| Formula | Symmetry | System | Method | Remark | Result |
|---|---|---|---|---|---|
| tetragonal BiTiLa₂O₆ | No. 123 | - | AM05+U | - | DOS near EF (about ±0.2 eV) 0.727 states/eV per atom; spin polarization ratio near the Fermi energy 70.05 %; maximum local spin moment 0.220 μ_B |
| CrB-type VB | - | - | GGA-PBE | - | DOS near EF (about ±0.2 eV) 0.302 states/eV per atom; average vF 3.918 10⁵ m/s |
| tetragonal FeLi₂Te₂ | No. 115 | biaxial ε∥ = -0.5%, (001) plane | r²SCAN | not the ground state | DOS near EF (about ±0.2 eV) 0.189 states/eV per atom; spin polarization ratio near the Fermi energy -99.28 %; maximum local spin moment 3.475 μ_B |
| cubic AlN | No. 225 | at p = 3 GPa | PW91 | - | CBM effective mass 0.39 m0 |
| AlB2As3 | P-6m2 | at 0.5 GPa | LDA | - | DOS near EF (about ±0.4 eV) 0.263 states/eV per atom |
| tetragonal BiNaRb₂Cl₆ | No. 123 | biaxial ε∥ = -1%, (001) plane | PET-OMAD-S+D3(BJ) (machine-learned potential) | - | volume per atom 30.3 Å3/atom |
| HfTiIr2Si4 | Pm | - | GGA-PBEsol | - | formation energy per atom -0.56 eV/atom |
| tetragonal Sb₂AlP₂As | No. 119 | - | GGA-PBE | - | formation energy per atom 0.07 eV/atom |